DFT results

| compound | space group | case | theory | result | observed |
|---|---|---|---|---|---|
| lithium metaniobate | C2/m | +1.6% uniaxial strain parallel to [010] | LDA | computed smallest valence-to-conduction band gap at the same k-point 3.395 eV | unstrained LiNbO3 (R3c): smallest direct gap 4.0 eV (single crystal, 298 K, direct transition) |
| MgSnSiO5 | Amm2 | +0.8% uniaxial strain along [001] | r2SCAN+SOC | harmonic mean of the directional hole effective masses 2.736 m₀; strain energy per atom 0.473 meV atom⁻¹; σ_uniaxial (tensile > 0) 1.703 GPa | - |